DFT results

crystal & system & functional & remark & result \\
\hline
an O vacancy in amorphous In-Ga-Zn oxide (In:Ga:Zn = 1:1:2) & mean over sites & DD-PBE0 & a learned potential made the glass; may be too deep; leaves out levels buried in the valence band, so may be too shallow; some of its traps are shallow in r2SCAN, and may ionise in a larger cell & occupied Kohn–Sham defect level relative to the CBM, q = 0 -2.38 eV \\
V_O in a-InGaZnO$_4$ (cooling rate 270 K/ps) & mean over sites & r2SCAN & a learned potential made the glass; probably too shallow; leaves out levels buried in the valence band, so may be too shallow; some of its traps are shallow in r2SCAN, and may ionise in a larger cell & occupied Kohn–Sham defect level relative to the CBM, q = 0 -0.79 eV \\
H_O (one H on an O site) in amorphous In-Ga-Zn oxide with In:Ga:Zn = 4:2:3 & mean over 3 sites with 3 In around the site & HSE06 & a learned potential made the glass; not checked against measurements; leaves out levels buried in the valence band; some of its traps are shallow in r2SCAN, and may ionise in a larger cell & occupied Kohn–Sham defect level relative to the CBM, q = -1 -0.75 eV \\
H_O (one H on an O site) in amorphous In-Ga-Zn oxide with In:Ga:Zn = 1:1:4 & mean over 3 sites with 1 Ga + 2 Zn around the site & HSE06 & a learned potential made the glass; not checked against measurements; leaves out levels buried in the valence band; some of its traps are shallow in r2SCAN, and may ionise in a larger cell & occupied Kohn–Sham defect level relative to the CBM, q = -1 -0.80 eV \\